compound	space group	system	method	index of refraction at λ = 589 nm (if hν is below the direct bandgap)	optical birefringence at λ = 589 nm (provided ħω is below the direct bandgap)
BaSr<sub>6</sub>PbBe<sub>4</sub>Ti<sub>7</sub>O<sub>26</sub>	Cm	gap: HSE06, wavelength: 589, thickness: 500	r2SCAN with independent particles and HSE06's gap, at 589 nm	2.25	0.040
Li2Nb4O11	R3c	gap: HSE06, wavelength: 589, thickness: 500	r2SCAN with independent particles and HSE06's gap, at 589 nm	2.27	0.059